Task: estimate the HSE03 result for a (0001) film of tellurium (Te) (slab thickness of about 12 Å).
Answer: ionization potential 5.4 eV